- F6LiRbZn (P312), +1.5% uniaxial strain parallel to [0001]: HSE06 calculated band gap 0.00 eV
- h-BN, under biaxial strain of -1.2% in the (0001) plane: HSE06 calculated band gap 5.57 eV [measured: unstrained BN (hexagonal, P63/mmc): band gap = 6.4 eV (approximate)]